First-principles data

Formula & System & Method & Remark & Average interatomic distance in the bonds that stretch [Å] \\
\hline
a-SiO$_{2}$ (4.1 OH/nm²) & band of the C-C stretch of CH3 bonded to C (mixed with the N-C stretch of CH3 bonded to N; N-C stretch of CH2 bonded to C and N; the higher in wavenumber of 2 such; one mode per cell) at the reacting site after the step O-H* + (O)2Hf(NEtMe)2* → (O)3Hf(NEtMe)* + HNEtMe (earlier: Hf(NEtMe)4 binds at O-H and loses NEtMe as HNEtMe, then the grafted group loses NEtMe as HNEtMe to another O-H), slab model with a cell area of 1.5 nm² & DFT (PBEsol) & one small patch, and a learned potential made the glass; the product may have lower forms & 1.521 \\